Calculated properties

RPBE//rev-vdW-DF2 gives the reaction Si3H8* → SiH3SiH2SiH2* + H* on Ni/Si-terminated NiSi(111) precovered with 1.9 (Cp) per nm² (supercell area of 1.54 nm²) (remark: not checked against measurements) a reaction energy with each species adsorbed separately of -1.27 eV.
transition-state theory on r2SCAN+rVV10 predicts that the etch step (*Si)SiF3 + Br(g) → *Si• + SiBrF3(g) (Br• breaking the last Si-Si back bond; once the site has reacted with 2 F2) on Si(111), with one F on each top Si atom (1.15 nm² cell) (remark: this method missed its lab check on barriers; an adsorbed atom starts beneath the surface; semilocal DFT tends to lower or remove radicals' barriers) has a log10 of the first-order rate constant in s⁻¹ for reaction of the adsorbed reactant at 25 °C of 7.9.
PBEsol + defect scattering theory predicts that a vacancy–N defect pair (V_Sc–N_i) in ScSi (space group Cmcm) (remark: not checked against measurements; probably only metastable against splitting into two defects; another form has nearly the same energy) has a Δρ_0,avg/c in the dilute limit of 59.7 μΩ cm per at.%.
DD-RSH-CAM predicts that interstitial Au in FeSi-type RuSi (space group P213) (remark: an unsure finite-size correction; a lower state may be missing; a charge may not be stable; this method missed its lab check on levels) has a 0–0 transition energy for hole capture starting from charge state -1 of 0.25 eV.